Computed values

crystal, space group, case, method, remark, result, lab value
orthorhombic Er5In2Sb2, Cmce, -, r²SCAN+rVV10, 4f moments left out; the magnetic order is undecided, total magnetic moment per atom 0.09 μB per atom, -
tetragonal Hf5MoSi4, P4/m, -, r2SCAN, -, mean atomic volume 17.2 A^3/atom, -
rhombohedral AlGe15O56Sc16, R-3m, -, r2SCAN, the magnetic order is undecided, largest atomic magnetic moment 0.02 μ_B; magnetization 0.01 T; unsigned degree of spin polarisation at EF 38 %, -
tetragonal Al2GeTe, I-42d, Sn on the Te site (Sn_Te), "the study of a defect (r²SCAN+rVV10, against HSE06's band edges)", -, "defect formation energy (DFE) with EF at the center of the band gap, under defect-favoring growth conditions 1.32 eV", -
cubic AlAu2Ti, Fm-3m, -, r²SCAN+rVV10, -, modulus of elasticity in shear 30 GPa; E 85 GPa, -
ottemannite tin sesquisulfide, Pnma, -, r²SCAN+rVV10, -, mass density 4.67 g/cm^3; formation energy with respect to competing phases -1 meV atom⁻¹; E_coh per atom 3.76 eV atom⁻¹, "density = 4.806 g/cm³ (ottemannite, calculated from X-ray cell)"
monoclinic AsCu3S2Se2, C2, -, HSE06, -, theoretical band-gap energy 0.29 eV, -
tetragonal Al5CuTe8, P-42m, -, HSE06+D3, -, theoretical band-gap energy 1.52 eV, -
hexagonal CeCl2H, P63/mmc, -, r²SCAN+rVV10, -, theoretical band-gap energy 0.83 eV, -
monoclinic CdCu2GeSeTe3, Cm, Zr on the Cu site (Zr_Cu), "r²SCAN+rVV10, against HSE06's band edges", -, "min(ET − EV, EC − ET) for the deepest defect level 0.18 eV; defect PL peak position 0.35 eV; classical capture barrier height in the configuration coordinate diagram 0.25 eV", -
Sn2Sb2Te5, P-3m1, -, "derived from HSE06, and from the study of doping limits (r²SCAN+rVV10, against HSE06's band edges)", -, Fermi energy range ΔEF between the two doping limits 0.22 eV, -
orthorhombic Gd2O4Sr, Pnma, -, r2SCAN, -, elongation of the Wulff shape 1.079; degree of flatness of the equilibrium particle shape 1.18; Wulff area fraction of the main facet family 27 %; mean surface energy of the equilibrium morphology 1.12 J/m^2; E_form (5 nm NP) -3.374 eV atom⁻¹; equilibrium morphology sphericity 0.93, -
orthorhombic Ba2Ge2Se5 (210) surface, Pnma, -, r²SCAN+rVV10, -, surface formation energy 0.40 J/m^2, -
tetragonal Cu3Rh (213) surface, I4/mmm, -, r2SCAN, -, vacuum work function 4.78 eV, -
monoclinic MgSb2Se4, C2/m, -, r2SCAN, -, r2SCAN high-frequency relative permittivity 9.95, -
antiperovskite CCdNi3, Pm-3m, -, r2SCAN, -, modulus of elasticity in shear 63 GPa; E 172 GPa, -